Computed values

compound; case; theory; remark; result
H₂O₂ on GaN(0001), top Ga atoms three-quarters NH₂-terminated and one-quarter NH₃-terminated; coverage 0.95 per nm², intact; r2SCAN+rVV10; the slab has an unscreened polarization field; "surface deformation energy 0.14 eV; adsorbate deformation energy 0.05 eV; E_int between the deformed adsorbate and surface -0.71 eV; nonlocal dispersion component of E_ads -0.13 eV; zero-point vibrational energy difference upon adsorption 0.04 eV; highest adsorbate harmonic frequency 3761 cm-1"
AlEt3 adsorbed on Si0.5Ge0.5(100)-(2×1), with one Cl on each dimer atom; coverage 0.82 per nm², intact; r2SCAN+rVV10; "one random arrangement of the alloy; at best metastable, as a reacted form is lower in r2SCAN+rVV10"; "surface deformation energy 0.03 eV; adsorbate deformation energy 0.07 eV; E_int between the deformed adsorbate and surface -0.70 eV; nonlocal dispersion component of E_ads -0.40 eV"